Computed values

spin-polarised G0W0@r²SCAN predicts that CrAlO3 in R-3 (start: r²SCAN) has an energy of the lowest unoccupied d state above the CBM (G0W0 from r2SCAN) of 0.00 eV.
spin-polarised G0W0@r²SCAN gives MnGeO4 in I41md (start: r²SCAN) an energy of the lowest unoccupied d state above the CBM (G0W0 from r2SCAN) of 0.00 eV.
spin-polarised G0W0@r²SCAN gives spinel MnFe2O4 in Fd-3m (start: r²SCAN) an energy of the lowest unoccupied d state above the CBM (G0W0 from r2SCAN) of 0.00 eV.
spin-polarised G0W0@r²SCAN gives Al2VO4 in P4122 (start: r²SCAN) an energy of the lowest unoccupied d state above the CBM (G0W0 from r2SCAN) of 1.19 eV.